DFT results

amorphous SiO₂ with 4.1 OH/nm², reaction Mo(CO)6 → Mo(CO)5* + CO at a full inhibitor layer of butylphosphonic acid (bound by BuPO3H2 + OH* → PC4H10O3* + H2O; 3.4 per nm²), less one molecule per cell,, 1.45 nm² cell, gas at 10 Pa / transition-state theory on optB88-vdW//r2SCAN+rVV10 (remark: not checked against measurements; from a constrained structure, not a true saddle; one patch of a glass that a learned potential made; the slab has a lower form; with estimated vibrations) / log10 of the rate constant of the reaction from the adsorbed state in s⁻¹ (250 °C) -10.8